With r2SCAN+rVV10, we obtain for NaSmSe₂ (R3̄m, no. 166) an rms vibrational amplitude of sodium along a single axis at T = 0 K of 0.073 Å, an rms vibrational amplitude of samarium along a single axis at T = 0 K of 0.036 Å and an rms vibrational amplitude of selenium along a single axis at T = 0 K of 0.043 Å.

Calculations on YMgCrS4 (Imma) with r²SCAN yield an rms vibrational amplitude of yttrium along a single axis at T = 0 K of 0.042 Å, an rms vibrational amplitude of magnesium along a single axis at T = 0 K of 0.059 Å, an rms vibrational amplitude of chromium along a single axis at T = 0 K of 0.044 Å and an rms vibrational amplitude of sulfur along a single axis at T = 0 K of 0.051 Å.

Calculations on barium hydroxybromide (Ba(OH)Br) (Pnma, no. 62) with r²SCAN yield an rms vibrational amplitude of barium along a single axis at T = 0 K of 0.045 Å, an rms vibrational amplitude of oxygen along a single axis at T = 0 K of 0.070 Å, an rms vibrational amplitude of hydrogen along a single axis at T = 0 K of 0.169 Å and an rms vibrational amplitude of bromine along a single axis at T = 0 K of 0.055 Å.

Calculations on ZnV₂Te₂O₁₀ (P1̄, no. 2) with r²SCAN yield an rms vibrational amplitude of zinc along a single axis at T = 0 K of 0.045 Å, an rms vibrational amplitude of vanadium along a single axis at T = 0 K of 0.039 Å, an rms vibrational amplitude of tellurium along a single axis at T = 0 K of 0.033 Å and an rms vibrational amplitude of oxygen along a single axis at T = 0 K of 0.058 Å.